Simulation summary

Calculations on diffusion of the interstitial F along the Σ5 (210)[001] symmetric tilt grain boundary in L12 Al3Sc with RPBE (remark: not checked against measurements; some host atoms leave their sites in the lowest form) yield an energy change on moving the defect from bulk Al3Sc to the boundary (negative if energetically favourable) of -1.05 eV.
With DFT-r2SCAN, we obtain for diffusion of the interstitial C along the coincidence interface of Al3Sc(111) with Si-terminated 3C-SiC(111) (4:13 coincidence cell, rotation angle 13.9°, SiC strained by 4.1% and 4.1%) (remark: this method missed its lab check; an idealized interface) an energy change on moving the defect from bulk Al3Sc to the boundary (negative if energetically favourable) of -0.77 eV.
Calculations on diffusion of the pair of substitutional Cu and a vacancy on Al sites along the coincidence interface of Al3Sc(111) with Ti-terminated TiN(111) (1:4 coincidence cell, rotation angle 0°, TiN strained by -3.4% and -3.4%) with DFT-PBEsol (remark: the same calculation in r2SCAN missed its lab check; an idealized interface) yield an energy change on moving the defect from bulk Al3Sc to the boundary (negative if energetically favourable) of 0.48 eV.